DFT results

formula	symmetry	case	theory	electron affinity [eV]
InAl₂P₂As (100) surface	I4̄m2	4.0 Å film	r²SCAN	3.4
FeBi₂HfO₆ (010) surface	P2₁/c	9.0 Å film	GGA-PBEsol	3.8
ZrS₂	-	thin (001)-oriented layer, about 13 Å thick, with O for the outermost S	r²SCAN	4.6
HfS₂	R3̄m	nanosheet, 3 layers	HSE06+D3	5.0
Cs₂Ga₂As₂O	-	thin (110)-oriented layer, about 8 Å thick (on the ordered crystal's own axes), with Rb for the outermost Cs	DFT-LDA	2.4
Sr₂PtH₆ (110) surface	Cmce	5.1 Å film	HSE	1.6
SrPdTe (112̄0) surface	P6̄m2	4.6 Å film	GGA-PBEsol	2.8
BeZn₄S₅ (100) surface	I4̄m2	7.4 Å film	HSE	2.8
In₂GeTe (110) surface	I4̄2d	6.8 Å film	DFT-LDA	4.4
NaSbS₂	-	thin (001)-oriented layer, about 11 Å thick, with Tl for the outermost Na	BEEF-vdW	3.9
MgCdHgS₃ (010) surface	Imm2	4.1 Å film	r²SCAN	3.9
AgCuIn₂Se₄ (100) surface	I4̄2m	5.9 Å film	HSEsol	4.8